Computed values

* Sr₃Ga₂O₆ [P1]: DFT (r2SCAN) shear modulus 36 GPa, Young's modulus 94 GPa
* Fe₃TiO₈ [Immm]: DFT (r2SCAN) shear modulus 79 GPa, Young's modulus 204 GPa
* ZnMn₂WO₆ [R3]: DFT (r2SCAN) shear modulus 33 GPa, Young's modulus 91 GPa
* ordered Cu₂FeGe₀.₁₂₅Si₀.₈₇₅Se₄ [C2]: DFT (r2SCAN) shear modulus 29 GPa, Young's modulus 76 GPa
* Zr₂N [P-3m1]: DFT (r2SCAN) shear modulus 74 GPa, Young's modulus 193 GPa
* CsPrSe₂ [R-3m]: r²SCAN+rVV10 shear modulus 22 GPa, Young's modulus 54 GPa
* CrV3O6 [P1]: r²SCAN+U shear modulus 99 GPa, Young's modulus 260 GPa
* ordered CuIn₀.₇₅Al₀.₂₅Se₂ [P1]: r²SCAN+rVV10 shear modulus 25 GPa, Young's modulus 66 GPa
* Mo₃B [Cmcm]: DFT (r2SCAN) shear modulus 118 GPa, Young's modulus 310 GPa
* PbTbCuSe₃ [Pnma]: r²SCAN+rVV10 shear modulus 27 GPa, Young's modulus 70 GPa
* BaSiP₂ [I-42d]: DFT (r2SCAN) shear modulus 32 GPa, Young's modulus 80 GPa
* Zr4Zn2S [C2/m]: DFT (r2SCAN) shear modulus 48 GPa, Young's modulus 128 GPa